Simulation summary

Compound & Method & Remark & Migration barrier of the pair of substitutional Cl and a vacancy on Cu sites (along [001]) [eV] & Migration barrier of the pair of substitutional Cl and a vacancy on Cu sites (along [1-20]) [eV] & Migration barrier of the Cl interstitial or interstitialcy (along [001]) [eV] \\
\hline
chlorine diffusion along the Σ5 (210)[001] symmetric tilt grain boundary in fcc copper & DFT-PBEsol & the same calculation in r2SCAN missed its lab check & 0.99 & 1.39 & 0.61 \\